Simulation summary

| compound | space group | method | alloy formation enthalpy from the F-43m parent compounds GaAs and AlAs [meV per atom] |
|---|---|---|---|
| Al3GaAs4 | P-43m | GFN1-xTB (tight binding) | -22.56 |